DFT results

formula; symmetry; system; method; remark; result
Mg4Mn4Si3Ge; No. 107; +1.5% uniaxial deformation along [110], cell otherwise fixed; hybrid DFT (HSE06); not the ground state; theoretical E_gap 0.00 eV
MoPt2Se4Te2; No. 164; -; DFT (r2SCAN); -; magnetization M 0.27 μ_B/atom
CaMgSe2; No. 123; -; DFT-PBEsol; -; static dielectric constant 23.1
Mn2BiS; No. 12; -; DFT-PBEsol; -; magnetization M 1.65 μ_B/atom
Cs2SrMgI2Br4; No. 139; -; MACE-MPA-0+D3(BJ) (machine-learned potential); -; mean atomic volume 38.9 Å³ per atom
BaSrCo2Ga2Sn4; No. 38; -; DFT-PBEsol; -; bulk elastic modulus 67 GPa
Mg2MnHgTe4; No. 156; -; hybrid DFT (HSE06); not the ground state; maximum site-projected spin moment 4.680 Bohr magnetons
Ir4As4Se3S; No. 146; -; DFT (r2SCAN); -; theoretical E_gap 1.65 eV